Simulation summary

Hf3NiSi3 [C2/m], Zn substituting for Ni, 1 in 6
functional: r²SCAN
remark: doubtful: the average over energy may be far from the value at the Fermi level itself, and can even change the other way
density of states within about 0.4 eV of the Fermi level: 0.390 states/eV per atom

Nb3WSi2C6 [P3m1, No. 156]
functional: LDA
density of states within about 0.4 eV of the Fermi level: 0.460 states/eV per atom

Nb4CoP [P4/mcc, No. 124], B atom occupying a P lattice site, 1 in 4
functional: AM05
density of states within about 0.4 eV of the Fermi level: 0.905 states/eV per atom

WPd2Ag [P4/mmm, No. 123], Au atom occupying an Ag lattice site, 12.5% Au
functional: AM05
density of states within about 0.4 eV of the Fermi level: 0.547 states/eV per atom

Mg5Ni [P-62m, No. 189], Sn atom occupying a Mg lattice site (next to 10 Mg and 2 Ni), 1 in 30
functional: SOGGA
density of states within about 0.4 eV of the Fermi level: 0.406 states/eV per atom

iron indium selenide [I-4, No. 82]
functional: GGA-PBEsol
density of states within about 0.4 eV of the Fermi level: 0.406 states/eV per atom
spin polarisation near the Fermi level: -90.18 %
largest spin moment on one atom: 3.180 μB

Ta5Nb2MoC8 [C2/m, No. 12]
functional: HISS
density of states within about 0.4 eV of the Fermi level: 0.261 states/eV per atom

Sc9NbGe6 [P-31m, No. 162], far pair
functional: LDA
remark: doubtful: the average over energy may be far from the value at the Fermi level itself, and can even change the other way
density of states within about 0.4 eV of the Fermi level: 0.735 states/eV per atom

MgCu5 [R32]
functional: HSE
density of states within about 0.4 eV of the Fermi level: 0.242 states/eV per atom

Sc4Pd4SnPb [P4/m, No. 83]
functional: MS0
density of states within about 0.4 eV of the Fermi level: 0.492 states/eV per atom
energy of mixing from Sc2Pd2Sn and Sc2Pd2Pb in the P4/mbm structure: -0.256 meV/atom

La2AgAuSi2 [C2/m, No. 12]
functional: GGA-PBEsol
density of states within about 0.4 eV of the Fermi level: 0.553 states/eV per atom
shear modulus (Hill average): 43.90 GPa
Young's modulus (Hill average): 113.3 GPa
highest zone-centre vibration of the computed cell: 305.9 cm⁻¹
Poisson's ratio (Hill average): 0.290
longitudinal speed of sound in a polycrystal: 4.362 km/s

Nb5Te4 [I4/m], Lu substituting for Nb (7-fold site), 1 in 15
functional: r²SCAN
remark: doubtful: the cells may differ in a second way, such as a distortion that only some of them made, so their differences needn't come from the stated change
density of states within about 0.4 eV of the Fermi level: 0.425 states/eV per atom

La3Y2ScTe6 [C2/m, No. 12], neutral Sc on the La site (site 1 of 2), 36-atom cell
functional: HSE
density of states within about 0.4 eV of the Fermi level: 0.570 states/eV per atom

TiCo2P2 [P-3m1, No. 164]
functional: LDA
density of states within about 0.4 eV of the Fermi level: 0.751 states/eV per atom

ScZr3O [Pm-3m], Bi substituting for Sc, 1 in 8
functional: r2SCAN+SOC
density of states within about 0.4 eV of the Fermi level: 0.906 states/eV per atom

Y3WO7 [C222_1, No. 20]
functional: BEEF-vdW
density of states within about 0.4 eV of the Fermi level: 0.261 states/eV per atom

Sc4SbTe3 [Cmmm, No. 65], Bi atom occupying a Sb lattice site, 1 in 4
functional: r2SCAN+SOC
density of states within about 0.4 eV of the Fermi level: 0.688 states/eV per atom

ScZn2 [P-62m], Ti substituting for Sc, 1 in 9
functional: r²SCAN
density of states within about 0.4 eV of the Fermi level: 0.482 states/eV per atom

Nb6FeSn2 [P31m, No. 157], neutral Sn on the Nb site (14-fold site), 27-atom cell
functional: HSEsol
density of states within about 0.4 eV of the Fermi level: 0.508 states/eV per atom

La3YPt8 [Cm, No. 8], Ni atom occupying a Pt lattice site (site 1 of 4), 1 in 24
functional: GGA-PBEsol
density of states within about 0.4 eV of the Fermi level: 0.509 states/eV per atom

EuBi2O4Br [P4/mmm, No. 123]
functional: r²SCAN
density of states within about 0.4 eV of the Fermi level: 0.128 states/eV per atom
spin polarisation near the Fermi level: 98.74 %
largest spin moment on one atom: 5.881 μB

Y2MnNi4P3 [P-4m2, No. 115]
functional: r²SCAN
density of states within about 0.4 eV of the Fermi level: 0.550 states/eV per atom
spin polarisation near the Fermi level: -0.33 %
largest spin moment on one atom: 3.608 μB

La2Ir4RhGe3 [P-4m2], neutral La vacancy, 30-atom cell
functional: HSE
density of states within about 0.4 eV of the Fermi level: 0.410 states/eV per atom

Mg3ZrAu2 [Pmc2_1, No. 26], neutral Au on the Mg site (next to 5 Au, 4 Mg and 4 Zr), 24-atom cell
functional: HSE
density of states within about 0.4 eV of the Fermi level: 0.402 states/eV per atom

D022 niobium trialuminide, Pt atom occupying a Nb lattice site, 1 in 9
functional: GGA-PBEsol
density of states within about 0.4 eV of the Fermi level: 0.196 states/eV per atom

Ag2SnSb [P21/m], neutral Ag-on-Sn antisite, 32-atom cell
functional: HSE
density of states within about 0.4 eV of the Fermi level: 0.310 states/eV per atom

IrIn3 [P42/mnm]
functional: HSE
density of states within about 0.4 eV of the Fermi level: 0.209 states/eV per atom

B2 PdCu, Ir atom occupying a Pd lattice site, 1 in 16
functional: GGA-PBEsol
remark: doubtful: the average over energy may be far from the value at the Fermi level itself, and can even change the other way
density of states within about 0.4 eV of the Fermi level: 1.094 states/eV per atom

Pt2S2SeTe [Cm, No. 8], Cr atom occupying a Pt lattice site (next to 1 S, 2 Se and 3 Te), 1 in 12
functional: HSE
density of states within about 0.4 eV of the Fermi level: 0.117 states/eV per atom
spin polarisation near the Fermi level: 2.50 %
net spin moment of the cell: 2.974 μB
largest spin moment on one atom: 3.074 μB

Sr5Pd2Ag [Fmmm, No. 69], neutral Ag vacancy, 32-atom cell
functional: GGA-PBEsol
remark: doubtful: it relaxed to a cell whose proportions differ from the given one's by over 8%
density of states within about 0.4 eV of the Fermi level: 0.620 states/eV per atom

HfTi4C5 [C2/m]
functional: GGA-PBEsol
density of states within about 0.4 eV of the Fermi level: 0.159 states/eV per atom

CaLa2In9 [P4/mmm, No. 123], neutral In vacancy (site 1 of 4), 24-atom cell
functional: MS0
density of states within about 0.4 eV of the Fermi level: 0.488 states/eV per atom